DFT results

Compound & Symmetry & Method & Volume [Å³ per atom] \\
\hline
trigonal Rb$_{4}$AsTe$_{4}$ & P3 & r2SCAN+rVV10 & 41 \\